Simulation summary

We ran optB86b-vdW on Po3Se4S2 (P1, #1) (remark: doubtful: it includes the strain energy of another functional's geometry) and found that its E_mix (ref. PoSe2 and PoS2, both C2/m) is 8.821 meV/atom.